First-principles data

formula & symmetry & case & method & remark & result \\
\hline
rock-salt tin antimonide & - & - & r²SCAN+rVV10 & - & reflectance at 450 nm 85 %; reflectance at 550 nm 84 %; reflectance at 633 nm 83 %; reflectance at 650 nm 83 % \\
lead bismuth oxyiodide (PbBiO2I) & I4mm, #107 & - & r²SCAN & - & electron DOS mass m_de 0.48 m₀; N_c at room temperature 8.5e+18 per cm³; CB1–CB2 separation 2.05 eV; hole effective mass 1.4 m₀; hole DOS mass m_dh 8.1 m₀; N_v at room temperature 5.7e+20 per cm³ \\
PdIrTi2 & P4/mmm, #123 & - & r²SCAN & - & lightness in the CIE L*a*b* color space 78; CIELAB a* 4; color parameter b* 4; C* (CIELAB color) 5 \\
Zn5NiZr6 & Immm, #71 & - & r²SCAN & - & partial DOS of Zr 4d states at E_F per eV and Zr atom 0.39; partial DOS of Ni 3d states at E_F per eV and Ni atom 0.49; partial DOS of Zn 3d states at E_F per eV and Zn atom 0.005 \\
Tl2Cr2US6 & C2/m & - & r²SCAN & - & average volume per atom 24 Å³ per atom \\
CrNa2F4 & P2_1/c, #14 & - & r²SCAN+U shifted to the HSE06 gap & - & refractive index n_b at 589 nm 1.44; index of refraction at 589 nm for light polarized 26° from the c-axis 1.44; refractive index at 589 nm in a direction 23° from the a axis 1.47 \\
SnGe2F6 & C2/c & - & r²SCAN+rVV10 & - & nearest-neighbour bond length d(Ge–F) 1.83 Å; nearest-neighbour bond length d(Sn–F) 2.18 Å \\
Rb2GdIrO6 & Fm-3m & - & r²SCAN & With all its spins parallel, the crystal lies 30 meV per spin above this order in r2SCAN, which is far more than in the model. So its spins don't follow the model, and none of these values can be relied on & average spin moment per Gd atom including induced moments 5.66 Bohr magnetons \\
MoKRb2F6 & Fm-3m, #225 & - & r²SCAN+U shifted to the HSE06 gap & - & n_∞ 1.49; electronic part of the relative permittivity (ε_el) 2.22; optical constant n at 589 nm 1.50; Abbe number 69; optical absorption edge at 1 μm⁻¹ (direct transitions only) 7.22 eV; calculated onset–gap separation (E_onset − E_gap) 3.40 eV \\
Pt2RhSc5 & Pbam, #55 & - & r²SCAN & - & avg. Bader charge (Sc) 1.51 e; avg. Bader charge (Rh) -2.63 e; avg. Bader charge (Pt) -2.45 e \\
AgSrBaSb & F-43m, #216 & - & HSE & - & calculated minimum vertical gap between the valence and conduction bands 0.87 eV; calculated E_gap with SO coupling 0.38 eV; calculated smallest direct gap including spin–orbit coupling (SOC) 0.80 eV \\
Y6P5 & C2/m, #12 & - & r²SCAN & - & elastic stiffness C46 14.6 GPa \\
Au5Al2Sn2 & P-1 & - & r²SCAN & - & unscreened plasma frequency 5.33 eV; rms electron group velocity at E_F 8.10 ×10⁵ m/s; interconnect figure of merit ρλ 14.7 ×10⁻¹⁶ Ω m²; plasma frequency along the direction where it is lowest 4.71 eV; maximum plasma frequency 5.80 eV; resistivity × MFP along the best axis 12.7 ×10⁻¹⁶ Ω m² \\
ordered In0.5GaAl0.5S3 & C2/c, #15 & - & r²SCAN & - & elastic stiffness C44 49.0 GPa; elastic stiffness C55 41.7 GPa; elastic stiffness C66 28.1 GPa; elastic stiffness C15 7.9 GPa; elastic stiffness C25 14.5 GPa; elastic stiffness C35 -15.5 GPa \\
Y2Ni12Si7 & P-6 & - & r²SCAN & - & real part of the dielectric constant at a wavelength of 633 nm -2.6; ε_2 at 633 nm 15 \\
C3H8N2S2 & P2_1/c, #14 & - & r²SCAN+rVV10 & - & n(S 3p) per atom summed over filled states 4.5; sulfur 3p band centre (filled states only, valence band top at zero) -1.50 eV \\
CoCaTeO5 & C2/c, #15 & - & r²SCAN+U & - & n(Co 3d) per atom summed over filled states 7.2; cobalt 3d band centre (filled states only, valence band top at zero) -2.55 eV; n(Te 5s) per atom summed over filled states 0.7; tellurium 5s band centre (filled states only, valence band top at zero) -10.45 eV; n(Te 5p) per atom summed over filled states 1.2; tellurium 5p band centre (filled states only, valence band top at zero) -6.39 eV \\
Pa6BCl15 & Im-3m, #229 & - & HSE & - & largest absolute integrated magnetization in any Pa atomic sphere 0.91 Bohr magnetons \\
Cu5Li2Si4O14 & P-1, #2 & - & r²SCAN+U & - & magnetization M 0.0 μB per atom \\
Pt4Ni4Co5 & I4/m, #87 & - & r²SCAN & - & Fermi-level DOS including spin-orbit effects 0.89 per eV per atom; binding energy per atom relative to free atoms (SOC included) 4.85 eV/atom \\
C16H12BrNO3 & P-1, #2 & - & r²SCAN+rVV10 & - & m_e* at 9° from [110] 5.7 m₀; m_e* at 14° from [1−10] 12 m₀ \\
Cu2Pt2P & Ccc2, #37 & - & r²SCAN & - & imaginary part of the interband dielectric function at 3 eV 16; imaginary part of the interband dielectric function at 5 eV 7.6 \\
MnPbBr6 & P-31m, #162 & - & r²SCAN+U+rVV10 & - & n(Pb 6s) per atom summed over filled states 2.0; lead 6s band centre (filled states only, valence band top at zero) -6.64 eV; n(Pb 6p) per atom summed over filled states 1.4; n(Mn 3d) per atom summed over filled states 5.2; manganese 3d band centre (filled states only, valence band top at zero) -4.38 eV; n(Br 4p) per atom summed over filled states 5.3 \\
IrCo5 & C2/m, #12 & 193Ir Mössbauer spectrum & r²SCAN & - & δ(Ir) relative to metallic Ir 0.40 mm/s \\
CsLuS2 & P63/mmc & - & r²SCAN+rVV10 & - & elastic stiffness C11 90.1 GPa; elastic stiffness C12 29.0 GPa; elastic stiffness C13 27.1 GPa; elastic stiffness C33 104 GPa; elastic stiffness C44 28.7 GPa \\
Mn3CP & Cmcm, #63 & - & r²SCAN & - & n(Mn 3d) per atom summed over filled states 5.7; manganese 3d band centre (filled states only, Fermi level at zero) -2.81 eV; n(C 2p) per atom summed over filled states 3.5; carbon 2p band centre (filled states only, Fermi level at zero) -4.84 eV; n(P 3p) per atom summed over filled states 3.9; phosphorus 3p band centre (filled states only, Fermi level at zero) -5.13 eV \\
Bi2PdSc6 & P-62m, #189 & - & r²SCAN & - & n(Bi 6p) per atom summed over filled states 4.0; bismuth 6p band centre (filled states only, Fermi level at zero) -3.36 eV \\
InAgY4O & Cmcm, #63 & - & r²SCAN & - & lightness in the CIE L*a*b* color space 78; CIELAB a* -1; color parameter b* 5; C* (CIELAB color) 5 \\
Ga4PtRh3Sr2 & P-4m2, #115 & - & r²SCAN & - & free-carrier plasma energy without interband screening 3.80 eV; smallest principal value of unscreened ħω_p 2.86 eV; energy of the lowest plasmon mode 12.73 eV; plasmonic FOM (−Re ε/Im ε) at 633 nm 0.49; solar absorptance at zero transmittance 36 %; luminous transmittance of a 10 nm thick film 31 % \\
Pd6Mn2B & P4/mmm, #123 & - & r²SCAN & - & incompressibility 159 GPa \\
In8PtSc2 & P4/mmm, #123 & - & r²SCAN & - & avg. Bader charge (Sc) 1.38 e; avg. Bader charge (Pt) -1.32 e; avg. Bader charge (In) -0.18 e \\
Pt5FeV4 & P4/mmm, #123 & - & r²SCAN & - & nearest-neighbour bond length d(V–Pt) 2.67 Å; distance between nearest iron atoms 2.69 Å; distance between nearest platinum atoms 2.69 Å; distance between nearest vanadium atoms 2.69 Å \\